First-principles data

SevenNet-0 (machine-learned potential) run on ordered GaAs₀.₈Sb₀.₂ in #8, neutral vacant As site (site 4 of 4), 30-atom host supercell, chemical potentials taken from the elemental phases finished: formation energy = 2.6 eV
r²SCAN run on YbTlSSe in R3m, neutral Tl vacancy, 28-atom cell, from the pure elements (remark: doubtful: it includes the strain energy of another functional's geometry) finished: formation energy = 1.5 eV
MACE-MPA-0 (machine-learned potential) run on GaAl₂PAs₂ in #156, neutral P antisite on the As site (next to 4 Al), 24-atom host supercell, chemical potentials taken from the elemental phases finished: formation energy = -0.3 eV
optB86b-vdW run on ordered W₀.₅Mo₀.₅Se₂ in #187, neutral Se antisite on the Mo site, biaxially strained by -1.2% in the (0001) plane, supercell of 24 atoms, pure-element chemical potentials (remark: doubtful: it includes the strain energy of another functional's geometry) finished: formation energy = 5.4 eV
LDA run on ordered Ge₀.₁Si₀.₉ in #8, neutral vacant Si site (site 7 of 9), Si-rich limit, 30-atom supercell (remark: doubtful: it includes the strain energy of another functional's geometry) finished: formation energy = 3.7 eV
PBE+D4 run on ordered Sb₂Se₁.₅Te₁.₅ in #2, neutral vacant Se site (3-fold site), 30-atom host supercell, chemical potentials taken from the elemental phases (remark: doubtful: it includes the strain energy of another functional's geometry) finished: formation energy = 1.7 eV
PBE run on HfS2, neutral Hf vacancy in a sheet, 36-atom cell, Hf-rich finished: formation energy = 9.3 eV
AM05 run on WMoSi4 in Cmmm, neutral W-on-Mo antisite, 36-atom cell, from the pure elements (remark: doubtful: it includes the strain energy of another functional's geometry) finished: formation energy = 0.4 eV
PBE run on MgCdPI in #156, neutral P antisite on the I site, (0001) biaxial strain ε = -1% (indexed on the ordered crystal's axes), 36 atoms per cell, elemental reference states finished: formation energy = 1.3 eV
WC run on YSc₂N₃ in #12, neutral vacant N site (next to 5 Sc and 1 Y), 24-atom host supercell, chemical potentials taken from the elemental phases (remark: doubtful: it includes the strain energy of another functional's geometry) finished: formation energy = 3.9 eV
r2SCAN+D3(BJ)-ATM run on ordered Cd₀.₄Zn₀.₆S₀.₆Te₀.₄ in #160, neutral vacant S site (site 2 of 3), 30-atom host supercell, chemical potentials taken from the elemental phases (remark: doubtful: it includes the strain energy of another functional's geometry) finished: formation energy = 3.6 eV
PBEsol run on SnCdSeTe in R3m, neutral Te vacancy, 28-atom cell, from the pure elements finished: formation energy = 1.7 eV